First-principles data

* YbIn3 (Pm-3m), (111) surface, 7.9 Å film: DFT-r2SCAN γ_surf 0.76 J m-2
* rhombohedral Sb2Te3 (R-3m), Re substituting for Sb, 1 in 14: TM theoretical ε(lowest unoccupied) − ε(highest occupied) 0.000 eV
* Li2MgZrSe2S2 (P2/m): DFT-HSE06 theoretical band gap 1.38 eV
* Cu3AsSSe3 (No. 8), Bi_As, 1 out of 4: DFT-r2SCAN lattice parameter a 7.802 Å, b lattice parameter 7.824 Å, c lattice constant 6.751 Å, mean distance between the dopant and its 4 nearest neighbours 2.686 Å, ΔV/V (per-atom volumes) 2.485 %